Computed values

Calculations on a boron-on-nitrogen antisite (B$_{\mathrm{N}}$) in h-boron nitride [P6$_3$/mmc] (at the measured lattice, charge -1, spin 1/2, about C3v symmetry, nucleus: B with 3 N at 1.46 Å, 2.93 Å from the atom with the most spin, mean of 3 alike) with DD-PBE0 on HSE06 geometries yield a ¹¹B Fermi contact term A$_{iso}$ of 0.62 MHz, an axial part b of the boron-11 hyperfine tensor (where A∥ = a + 2b) of 0.85 MHz, a ¹¹B quadrupolar coupling constant C$_Q$ of 3.74 MHz and an atomic spin population (Voronoi partitioning) of 0.015 electrons.